Calculated properties

| Crystal | Case | Functional | Remark | Energy of the transition state relative to the gas-phase reactant [eV] |
|---|---|---|---|---|
| reaction Rh(acac)(cod)* → Rh(CH3C(O)CHC(CH2)O)(cod)* + H* on Rh(111) precovered with 10.2 Si per nm² | 1.57 nm² cell, acac: acetylacetonate, cod: 1,5-cyclooctadiene | rev-vdW-DF2 | this method missed its lab check on clean surfaces' barriers; the barrier may be far too high, as the path may not begin at the reactant's lowest pose; only an estimate, as no saddle converged | -2.32 |
| elementary step SiCl3CH2CHCH2* → CH2CHCH2* + SiCl3* on Si-terminated RhSi(011) in the MnP structure (b < a < c setting) | - | RPBE//rev-vdW-DF2 | - | 1.53 |
| reaction Ir(EtCp)(cod)* → Ir(cyclo[CCH2CH2CHCHCH2CH2CH])(EtCp)* + H* on Ir(111) precovered with 1.2 (EtCp) per nm² | 1.61 nm² cell, cod: 1,5-cyclooctadiene | r2SCAN+rVV10//rev-vdW-DF2 | the same calculation in rev-vdW-DF2 missed its lab check on clean surfaces' barriers; any barrier to entering the layer is left out | -1.01 |
| dissociation of adsorbed SiBr2I2 into SiBr2I* and I* on Si-terminated t-MoSi2(112) (tetragonal) | - | r2SCAN+rVV10//rev-vdW-DF2 | the same calculation in rev-vdW-DF2 missed its lab check | -1.15 |
| surface reaction NH3_ads → NH2_ads + H_ads on Ru(10-15) with 8.9 × 10¹⁴ cm⁻² of preadsorbed O | simulation cell of 1.35 nm² in the surface plane | r2SCAN+rVV10//rev-vdW-DF2 | the same calculation in rev-vdW-DF2 missed its lab check on clean surfaces' barriers; the barrier may be too high, as the path starts above the reactants' lowest state; the layer rearranges into a higher form than its reference, and a lower one may exist; the search may have missed a lower arrangement of the layer; any barrier to entering the layer is left out | 0.32 |
| the reaction SiCl3N(CH3)2* → N(CH3)2* + SiCl3* on Si-terminated IrSi(011) (axes b < a < c) | - | RPBE//rev-vdW-DF2 | only an estimate, as no saddle converged; further bonds break past the saddle | 0.66 |
| reaction Cu(P(CH3)3)(acac)* → Cu(CH3C(O)CHC(CH2)O)(P(CH3)3)* + H* on Al-terminated θ-CuAl2(001) | acac: acetylacetonate | RPBE//rev-vdW-DF2 | a reactant or product has no intact minimum | 0.01 |
| Cl loss from SiCl3N(C(CH3)(NCH3))(CH3)* to give SiCl2N(C(CH3)(NCH3))(CH3)* + Cl* on the Ni/Si-terminated (111) facet of NiSi | - | r2SCAN+rVV10//rev-vdW-DF2 | the same calculation in rev-vdW-DF2 missed its lab check | -0.59 |
| reaction Co(iPr-amd)2* → Co(CH3CH(CH3)NC(CH3)NC(CH3)CH3)(iPr-amd)* + H* on Co/Si-terminated CoSi(100) | iPr-amd: N,N'-diisopropylacetamidinate | optB88-vdW//rev-vdW-DF2 | the same calculation in rev-vdW-DF2 missed its lab check | -3.60 |
| reaction SiH3Cl* → SiH3* + Cl* on Si-terminated C54-TiSi2(111) precovered with 10.3 Cl per nm² | simulation cell of 1.36 nm² in the surface plane | r2SCAN+rVV10//rev-vdW-DF2 | the same calculation in rev-vdW-DF2 missed its lab check on clean surfaces' barriers; the layer has a lower arrangement that the search missed; the barrier may be too high, as the path starts above the reactants' lowest state; the surface itself rearranges; counts from the reactant's rearranged layer; the top may be too high, as its layer is in a higher form than the reactant's; may include a further rebuilding of the surface | 2.10 |
| reaction MoCp(CO)2(NO)* → Mo(CO)2(NO)* + (Cp)* on Mo(110) precovered with 11.4 H per nm² | simulation cell of 1.75 nm² in the surface plane | rev-vdW-DF2 | this method missed its lab check on clean surfaces' barriers; DFT didn't follow the whole path | -1.02 |
| the reaction RuO2* → RuO* + O* on Ru/Si-terminated CsCl-type RuSi(110) | - | RPBE//rev-vdW-DF2 | the barrier may be too low, as DFT didn't follow the whole path; the barrier may be far too high, as the path may not begin at the reactant's lowest pose | -2.24 |
| the reaction Co(iPr-dad)2* → Co(CH3CH(CH3)NCHCHNC(CH3)CH3)(iPr-dad)* + H* on Al/Co-terminated CoAl(110) | iPr-dad: 1,4-diisopropyl-1,4-diazabutadiene | r2SCAN+rVV10//rev-vdW-DF2 | the same calculation in rev-vdW-DF2 missed its lab check; the program warned about an electronic state; the slab's lower magnetic state isn't used | -1.91 |
| the reaction WO2Br2* → WO2Br* + Br* on W(110) | - | rev-vdW-DF2 | this method missed its lab check | -4.41 |
| SiCl3I_ads → SiCl2I_ads + Cl_ads on silicon-terminated Mo3Si(110) | - | r2SCAN+rVV10//rev-vdW-DF2 | the same calculation in rev-vdW-DF2 missed its lab check; DFT didn't follow the whole path | -0.55 |
| Al–Cl scission in adsorbed Al(CH3CH(CH2)CH3)2Cl yielding surface-bound Al(CH3CH(CH2)CH3)2 and Cl fragments on Al/Ir-terminated IrAl(110) | - | optB88-vdW//rev-vdW-DF2 | the same calculation in rev-vdW-DF2 missed its lab check; the saddle has no imaginary mode on a rigid slab; the saddle is mainly another motion than the bond's breaking | -2.07 |